At the DFT-PBEsol level, BiTaTe4 (space group Pmn2_1, orthorhombic) shows a volume of 30.7 Å³ per atom.

At the r2SCAN+D3(BJ) level, a neutral Va_S center (site 7 of 12) in Ca4Hf3S12Zr (space group Pm, monoclinic) (relative to the pure elements, supercell of 40 atoms) (remark: doubtful: it includes the strain energy of another functional's geometry) shows a formation energy of 4.06 eV.

According to PBE+rVV10L, a freestanding sheet of MoS3SeW (space group Cm, monoclinic) (2L) (remark: doubtful) has an ionization energy of 5.66 eV.

At the DFT-PBEsol level, a neutral Si-on-Ge antisite in Pt2GeSi (space group Pmc21) (32-atom cell) shows a density of states within about 0.4 eV of the Fermi level of 0.263 states/eV per atom.

At the rev-vdW-DF2 level, HfPtSi(010) surface (space group Pnma, orthorhombic) (thickness t = 3.9 Å) shows a work function of 4.69 eV.

According to LAK, a neutral Va_Zr center (site 3 of 3) in HfN5NbZr3 (space group Cm, monoclinic) (30-atom supercell) has a density of states within about 0.4 eV of the Fermi level of 0.280 states/eV per atom.

At the r2SCAN+rVV10+SOC level, a freestanding sheet of B2CTe (space group R3m, rhombohedral) (4L) (remark: doubtful) shows a work function of 4.16 eV.

According to DFT-PBEsol, ordered Sc0.6In0.4N (space group C2/m, monoclinic) has a formation energy of -1.13 eV per atom.

According to revPBE, a N_Ge center in zinc blende Si0.5Ge0.5 (1 in every 16 substituted) (remark: doubtful: it includes the strain energy of another functional's geometry) has a substitution energy of 2.03 eV.

In experiments on bulk CdTe (zinc blende, F-43m), the band gap is 1.5 eV. At the DFT-HSE06 level, the (110) surface of zinc-blende CdTe (space group F-43m) (9.1 Å film) shows a calculated band gap of 2.31 eV.

At the PET-OMat-S+D3(BJ) (machine-learned potential) level, Al2InN4Sc(11-20) surface (space group P3m1, trigonal) (thickness t = 6.6 Å) shows a surface energy of 1.78 J/m².

At the AM05 level, B2CSiZn (space group Pmn2_1, orthorhombic) shows a density of states within about 0.4 eV of the Fermi level of 0.126 states/eV per atom.

According to PBE+D3(BJ), a freestanding sheet of InS (space group R3m, rhombohedral) (2L) has a mean distance to the nearest neighbour of 2.537 Å, a height between the outermost atoms of 13.24 Å and a mean spacing of the layers of 8.051 Å.

According to DFT-PBEsol, CGe3Si4 (space group Amm2, orthorhombic) has a lattice constant a of 3.692 Å, a lattice constant b of 7.542 Å and a lattice constant c of 10.59 Å.

According to MACE-MPA-0+D3(BJ) (machine-learned potential), a freestanding sheet of ordered Sb2Se1.5Te1.5 (space group Pm, monoclinic) (layer number N = 1) has a cleavage energy of 0.47 J/m².

According to DFT-r2SCAN, a P_C center in CHf2N (space group R-3m, rhombohedral) (P doping level: 25%) has a density of states within about 0.4 eV of the Fermi level of 0.232 states/eV per atom.

According to WC, YSc3AlInN6 (space group Pmm2) has a calculated band gap of 0.76 eV.

At the optB88-vdW level, AlB4N3P2 (space group Cm, monoclinic) shows a density of states within about 0.4 eV of the Fermi level of 0.133 states/eV per atom.

At the DFT-PBEsol level, the (110) surface of Mo (space group Im-3m) (15.5 Å film) shows a density of states within about 0.2 eV of the Fermi level of 0.732 states/eV per atom.

According to PBE0@PBE, CdSSeZn(11-20) surface (space group P3m1, trigonal) (thickness t = 6.1 Å) has an ionization energy of 7.04 eV.

Experiment gives OSn (P4/nmm) an electron affinity of 3.8 eV (printed film about 4 nm thick, UPS). According to optB88-vdW, a freestanding sheet of OSn (space group Pmn2_1, orthorhombic) (4L) has an electron affinity of 3.55 eV.

According to rev-vdW-DF2, a neutral Va_Se center in Mo2S2SeTe (space group P3m1, trigonal) (24-atom supercell) has a mean outward shift of the defect site's first shell of neighbours of -0.028 Å and a largest shift of a host atom of 0.041 Å.

At the r2SCAN0 level, a Br_Se center (site 1 of 3) in Mg6S2Se3Te (space group P3m1, trigonal) (1 in every 12 substituted) (remark: doubtful) shows a net spin moment of the cell of 0.000 μB and a largest spin moment on one atom of 0.000 μB.

At the DFT (LDA) level, a neutral F interstitial in CaF2 (space group Fm-3m) (24-atom cell) shows a net spin moment of the cell of 1 μB and a largest spin moment on one atom of 0.349 μB.